Calculated properties

GGA-PBEsol run on Mg3CdTe4 (P-43m) finished: volume per atom = 33.6 Å³ per atom
r2SCAN meta-GGA run on Pb4MgSe5 (R-3m) finished: volume per atom = 27.7 Å³ per atom
GGA-PBEsol run on hafnium oxysulfide (P4/nmm) finished: volume per atom = 13.1 Å³ per atom
SevenNet-0 (machine-learned potential) run on Nb8AsP7 (Cmm2), under 3 GPa pressure finished: volume per atom = 16.2 Å³ per atom
GGA-PBEsol run on BeP (C2/m) finished: volume per atom = 11.9 Å³ per atom
HSE06 hybrid DFT run on SnGeSi6 (Pmm2), at 3 GPa finished: volume per atom = 21.3 Å³ per atom
GGA-PBEsol run on strontium thioaluminate (I422) finished: volume per atom = 22.8 Å³ per atom
GGA-PBEsol run on Ba2LuBiO6 (R-3) finished: volume per atom = 15.3 Å³ per atom